* Sn₃Ge₅Si₄ [Cm, monoclinic], antimony replacing tin (Sb_Sn) (next to 3 Ge and 1 Sn), 1 out of 9: hybrid DFT (HSE06) calculated maximum gap around the Fermi energy 0.219 eV, calculated E_gap (HOMO-LUMO) 0.000 eV